Crystal, System, Method, Remark, "C adatom binding energy (gas reference: CH₄ − 2 H₂, exothermic negative) [eV]"
atomic C on the W(100) surface, "1.2 C atoms/nm², most stable site", rev-vdW-DF2, this method missed its lab check on pure metals, -0.31